First-principles data

* WCr8 (space group I4/mmm), (110) surface, 12.1 Å film: r2SCAN density of states within about 0.2 eV of the Fermi energy 0.836 states/eV per atom
* (001)-oriented Pd<sub>2</sub>AuCu<sub>2</sub> surface (space group C2/m), 8.6 Å thick film: PBEsol density of states within about 0.2 eV of the Fermi energy 0.489 states/eV per atom
* (110)-oriented SrAuAg surface (space group Pnma), 4.0 Å thick film: r2SCAN density of states within about 0.2 eV of the Fermi energy 0.233 states/eV per atom
* Sc<sub>4</sub>AgZn (space group P4/mmm): HSE06 density of states within about 0.2 eV of the Fermi energy 0.959 states/eV per atom
* (110)-oriented Zr<sub>4</sub>PdAu surface (space group P4/mmm), 4.7 Å thick film: vdW-DF3-opt2 density of states within about 0.2 eV of the Fermi energy 1.416 states/eV per atom
* Ta6Ru5Rh, (100) film, about 12 Å thick ({110} on the underlying tetragonal axes): HSE06 density of states within about 0.2 eV of the Fermi energy 0.609 states/eV per atom
* LiTiTe<sub>2</sub> (space group P-3m1): r2SCAN density of states within about 0.2 eV of the Fermi energy 0.470 states/eV per atom, average band velocity magnitude at E<sub>F</sub> 1.576 10⁵ m/s, degree of spin polarisation around E<sub>F</sub> 97.86 %, highest spin magnetic moment among all atomic sites 0.995 μ_B
* CaRuSn (space group P4/nmm), (100) surface, 11.3 Å film: HSE06 density of states within about 0.2 eV of the Fermi energy 0.325 states/eV per atom
* (010)-oriented La<sub>2</sub>AgF<sub>8</sub> surface (space group C2/m), 11.3 Å thick film: HSE06 density of states within about 0.2 eV of the Fermi energy 0.407 states/eV per atom
* (101)-oriented WRu<sub>5</sub>Al<sub>4</sub> surface (space group P4/mmm), 11.7 Å thick film: r2SCAN+SOC density of states within about 0.2 eV of the Fermi energy 0.639 states/eV per atom
* (10-11)-oriented PtAg<sub>2</sub> surface (space group P-3m1), 6.9 Å thick film: MGGAC density of states within about 0.2 eV of the Fermi energy 0.435 states/eV per atom
* TaMn (space group Pm-3m), (110) surface, 8.6 Å film: HISS density of states within about 0.2 eV of the Fermi energy 0.339 states/eV per atom, degree of spin polarisation around E<sub>F</sub> -33.50 %, highest spin magnetic moment among all atomic sites 3.703 μ_B